Calculated properties

With DFT (r2SCAN), we obtain for Sc₂TiB₅ [Cmcm, orthorhombic] a density of 3.91 g/cm3, a crystal binding energy relative to isolated atoms of 6.34 eV/atom and a DOS at EF of 0.312 per eV per atom.

With r²SCAN+rVV10, we obtain for La₃CS₂ [I4/mmm, tetragonal] a density of 5.65 g/cm3, an energy relative to the most stable decomposition products of 83 meV/atom, a crystal binding energy relative to isolated atoms of 6.10 eV/atom and a DOS at EF of 0.37 per eV per atom.

Calculations on cubic GeTe [Fm3̄m, cubic] with r²SCAN+rVV10 yield a density of 6.33 g/cm3, an energy relative to the most stable decomposition products of 49 meV/atom and a crystal binding energy relative to isolated atoms of 3.30 eV/atom. Experimentally, it has a density of 6.14 g/cm³ (halite). Experimentally, GeTe (R3m) has a cohesive energy of 589 kJ/mol (heats of formation).

Calculations on BaInI₃ [Pnma, orthorhombic] with DFT (r2SCAN) yield a density of 4.84 g/cm3, an energy relative to the most stable decomposition products of 40 meV/atom and a crystal binding energy relative to isolated atoms of 3.07 eV/atom.

Calculations on Sc₂Se₃ [Fddd, orthorhombic] with r²SCAN+rVV10 yield a density of 4.55 g/cm3, an energy relative to the most stable decomposition products of -99 meV/atom and a crystal binding energy relative to isolated atoms of 5.28 eV/atom. As measured, it has a density of 4.55 g/cm³ (Sc2S3 type, orthorhombic, 298 K) and a cohesive energy of 4.91 eV per atom (heats of formation).

With DFT (r2SCAN), we obtain for TiMoRe₂ [Fm3̄m, cubic] a density of 14.23 g/cm3, an energy relative to the most stable decomposition products of -30 meV/atom, a crystal binding energy relative to isolated atoms of 6.69 eV/atom and a DOS at EF of 0.32 per eV per atom.

With DFT (r2SCAN), we obtain for V₁₂N₁₃ [P6̄m2, hexagonal] a density of 6.20 g/cm3, an energy relative to the most stable decomposition products of 68 meV/atom, a crystal binding energy relative to isolated atoms of 5.97 eV/atom and a DOS at EF of 0.21 per eV per atom.

With DFT (r2SCAN), we obtain for PdAu17In36 [P4/mmm] a density of 9.94 g/cm3, an energy relative to the most stable decomposition products of -1 meV/atom, a crystal binding energy relative to isolated atoms of 3.08 eV/atom and a DOS at EF of 0.36 per eV per atom.